First-principles data

Al2Ni2Co, (10-11)-oriented slab, about 9 Å thick (on the ordered crystal's own axes), with In for the outermost Al | PBEsol | net magnetic moment: 0.02 μB per atom
cubic Co6BSn2 (Fm-3m) | HSE06 (remark: doubtful: the run may have ended in a false, metastable or unconverged electronic or spin state) | net magnetic moment: 0.74 μB per atom
tetragonal U2SiGeO8 (I-4) | LDA (VWN) | net magnetic moment: 0.33 μB per atom
trigonal TiCdInCl6(11-20) slab (P312), 13.2 Å film | HSE06 | net magnetic moment: 0.11 μB per atom
Zr2O, (010)-oriented slab, about 8 Å thick, with Ti for the outermost Zr | r2SCAN | net magnetic moment: 0.46 μB per atom
hexagonal cesium nickel tribromide(11-20) slab (P63/mmc), 7.4 Å film | HISS | net magnetic moment: 0.40 μB per atom
monoclinic NpLi2Na2O5(0 1 0) slab (Cm), 4.5 Å film | HSE06 | net magnetic moment: 0.10 μB per atom
tetragonal FeMn2B2 (P4/mbm) | BEEF-vdW | net magnetic moment: 0.97 μB per atom